Computed values

With RPBE, we obtain for rhombohedral AgLiF2 (R-3m, #166) (-3% [1-100] uniaxial strain) (remark: doubtful) a hole mass (harmonic mean over directions) of 1.276 m_e.
Calculations on orthorhombic AlCuSiO4 (I212121, #24) (under 3 GPa pressure) with rSCAN (remark: doubtful) yield a hole mass (harmonic mean over directions) of 6.591 m_e.
Calculations on 2H delafossite copper(I) gallium oxide (+1% isotropic strain within the (0001) plane) with r2SCAN+D3(BJ) (remark: doubtful) yield a hole mass (harmonic mean over directions) of 3.478 m_e.
With r2SCAN+D3(BJ), we obtain for trigonal ordered In0.25Ga0.75Se (P3m1, #156) a hole mass (harmonic mean over directions) of 0.257 m_e.
Calculations on Al3P2As (C2221) with PBE yield a hole mass (harmonic mean over directions) of 0.315 m_e.
With PBE, we obtain for trigonal ordered Ga0.75Al0.25N (P3m1, #156) (+1% isotropic strain within the (0001) plane) a hole mass (harmonic mean over directions) of 0.440 m_e, an energy relative to the unstrained cell of 2.667 meV/atom and a mean in-plane stress, positive in tension of 3.980 GPa.
Calculations on SnSSe (Cc) (-1.6% uniaxial strain along [010]) with r2SCAN (remark: doubtful) yield a hole mass (harmonic mean over directions) of 0.601 m_e.
Calculations on orthorhombic GeC2O6 (C222, #21) with PW91 (remark: doubtful) yield a hole mass (harmonic mean over directions) of 2.251 m_e.
With LDA, we obtain for diopside (CaMgSi2O6) (C2/c) (+2% biaxial strain in the (001) plane, other dimensions held) a hole mass (harmonic mean over directions) of 1.897 m_e, an energy relative to the unstrained cell of 6.682 meV/atom and a mean in-plane stress, positive in tension of 5.158 GPa.
With r2SCAN, we obtain for monoclinic Zn5CdMg2O8 (Cm, #8) (under biaxial strain of +1% in the (001) plane, other dimensions fixed) a hole mass (harmonic mean over directions) of 0.855 m_e, an energy relative to the unstrained cell of 2.125 meV/atom and a mean in-plane stress, positive in tension of 2.838 GPa.
With r2SCAN, we obtain for monoclinic Y4O3S3 (P2/m, #10) (remark: doubtful) a hole mass (harmonic mean over directions) of 0.484 m_e.
With SCAN, we obtain for cubic rubidium trifluorocadmate (Pm-3m, #221) (in the unit cell of CsCdF3) (remark: doubtful) a hole mass (harmonic mean over directions) of 0.957 m_e.
Calculations on cubic SnRbCsI6 (F-43m, #216) with r2SCAN+D3(BJ) (remark: doubtful: the gap is so narrow that the bands may be inverted) yield a hole mass (harmonic mean over directions) of 0.827 m_e.
With PBEsol, we obtain for tetragonal TiCu4S4 (I-42m, #121) (-1.5% isotropic strain within the (001) plane) a hole mass (harmonic mean over directions) of 1.326 m_e, an energy relative to the unstrained cell of 3.324 meV/atom and a mean in-plane stress, positive in tension of -2.029 GPa.
Calculations on GeSiO4 (Imm2) with PBE (remark: doubtful) yield a hole mass (harmonic mean over directions) of 2.216 m_e.
With r2SCAN, we obtain for monoclinic ordered CdTe0.5Se0.5 (Cm, #8) (+3% [010] uniaxial strain) a hole mass (harmonic mean over directions) of 0.243 m_e, an energy relative to the unstrained cell of 3.277 meV/atom and a uniaxial stress, positive in tension of 1.136 GPa.